DFT results

With Slack's formula on r2SCAN's elastic constants, we obtain for Cs2NaTlF6 (space group Fm-3m) a lattice thermal conductivity at 300 K by Slack's formula of 2.0 W/(m K).

With Slack's formula on r2SCAN+rVV10's elastic constants, we obtain for BaMgHgAs2 (space group I-4m2) a lattice thermal conductivity at 300 K by Slack's formula of 2.7 W/(m K).

With Slack's formula on r2SCAN+rVV10's elastic constants, we obtain for RbAl2NbO6 (space group P-31m) a lattice thermal conductivity at 300 K by Slack's formula of 0.6 W/(m K).

With Slack's formula on r2SCAN's elastic constants, we obtain for BaV3S6I2 (space group P321) a lattice thermal conductivity at 300 K by Slack's formula of 0.1 W/(m K).

With Slack's formula on r2SCAN+rVV10's elastic constants, we obtain for Zn2ThSe4 (space group Cccm) a lattice thermal conductivity at 300 K by Slack's formula of 3.4 W/(m K).

With Slack's formula on PBEsol's elastic constants, we obtain for NaIn2AlF6 (space group Fm-3m) a lattice thermal conductivity at 300 K by Slack's formula of 0.4 W/(m K).

With Slack's formula on r2SCAN+U's elastic constants, we obtain for SrMnO2 (space group R-3m) a lattice thermal conductivity at 300 K by Slack's formula of 5.3 W/(m K).

Calculations on BaCu2O3 (space group Cmmm) with Slack's formula on r2SCAN+rVV10's elastic constants yield a lattice thermal conductivity at 300 K by Slack's formula of 6.0 W/(m K).

With Slack's formula on r2SCAN+rVV10's elastic constants, we obtain for CuMnSeI (space group P3m1) a lattice thermal conductivity at 300 K by Slack's formula of 1.0 W/(m K).

With Slack's formula on r2SCAN+rVV10's elastic constants, we obtain for CsInSn2Te6 (space group P1) a lattice thermal conductivity at 300 K by Slack's formula of 0.7 W/(m K).

Calculations on NaMoF4 (space group C2/c) with Slack's formula on r2SCAN's elastic constants yield a lattice thermal conductivity at 300 K by Slack's formula of 2.3 W/(m K).

With Slack's formula on r2SCAN's elastic constants, we obtain for FrCsSe2 (space group Imm2) a lattice thermal conductivity at 300 K by Slack's formula of 0.1 W/(m K).

Calculations on NaLi2YP2 (space group P-3m1) with Slack's formula on PBEsol's elastic constants yield a lattice thermal conductivity at 300 K by Slack's formula of 28.6 W/(m K).

Calculations on NaCuS (space group P4/nmm) with Slack's formula on r2SCAN+rVV10's elastic constants yield a lattice thermal conductivity at 300 K by Slack's formula of 5.5 W/(m K).

Calculations on FeCr(BO3)2 (space group R-3) with Slack's formula on r2SCAN+U's elastic constants yield a lattice thermal conductivity at 300 K by Slack's formula of 23.4 W/(m K).

Calculations on PdF2 (space group P-31m) with Slack's formula on r2SCAN's elastic constants yield a lattice thermal conductivity at 300 K by Slack's formula of 1.0 W/(m K).